Calculated properties

[r2SCAN+U] perovskite MnVO3: distance to the next valence band of its spin = 0.07 eV